Simulation summary

Within PET-OMAD-S (machine-learned potential), ordered Sn0.125Ge0.625Si0.25 in R3m (+1.5% biaxial strain in (0001), no Poisson relaxation) is found to have an E(ε) − E(0) of 4.865 meV/atom and a mean in-plane stress (negative in compression) of 2.159 GPa.
Within PBEsol, Cs4Au6S5 in P31m (+1% uniaxial strain along [0001]) is found to have a mean strain normal to the load axis of -0.299 %.
ordered Si0.5Ge2.5N4 in I-4 was studied in PET-MAD-S 1.6 (machine-learned potential), where its modulus of rigidity (Hill average) equals 117.4 GPa, its Hill-averaged Young's modulus equals 299.0 GPa, its elastic stiffness constant C11 equals 307.0 GPa, its elastic stiffness constant C12 equals 175.3 GPa, its elastic stiffness constant C13 equals 174.8 GPa and its elastic stiffness constant C33 equals 313.5 GPa.
Within PBE, Cd1 Cu2 O4 Zn1 in Cm is found to have a ρ of 5.890 g cm⁻³, a ⟨dNN⟩ of 1.998 Å, a cell parameter a of 12.18 Å, a b lattice parameter of 3.341 Å, a c-axis length of 5.706 Å and a lattice parameter β (conventional cell) of 116.4 degrees.
AuPdSn2 in P-3m1 was studied in PBE (remark: doubtful: it includes the strain energy of another functional's geometry), where its formation energy equals -0.34 eV atom⁻¹.
Within PBE, O3 Ti1 Zn1 in Pna2_1 ((001) plane strained biaxially by +3%) is found to have a wavenumber of the lowest-lying optical phonon at the Brillouin zone centre (negative if imaginary) of 67.42 cm^-1.
Within PET-MAD-S 1.6 (machine-learned potential), Al1 In4 P2 Sb3 in R3m is found to have a modulus of rigidity (Hill average) of 23.79 GPa, a Hill-averaged Young's modulus of 61.78 GPa, an elastic stiffness constant C11 of 85.66 GPa, an elastic stiffness constant C12 of 34.09 GPa, an elastic stiffness constant C13 of 30.78 GPa and an elastic stiffness constant C33 of 97.30 GPa.
Al1 Ga1 Pb6 Zr10 in P-31m was studied in PET-MAD-S 1.6 (machine-learned potential), where its elastic stiffness constant C44 equals 53.74 GPa, its isotropic Poisson ratio (VRH) equals 0.233, its longitudinal sound speed in the polycrystalline material equals 4.261 km s⁻¹, its isotropic aggregate VS equals 2.514 km s⁻¹ and its Debye temperature from elastic constants equals 294.6 K.